- tetragonal Al3ZnBa in I4mm, neutral V_{Al} (4-fold site), 45-atom supercell, referenced to the pure elements: r2SCAN+SOC energy of formation 1.4 eV
- cubic Mg2Ca6N in Fm-3m, neutral V_{Ca}, 36-atom supercell, referenced to the pure elements: LDA (remark: doubtful: it includes the strain energy of another functional's geometry) energy of formation 1.5 eV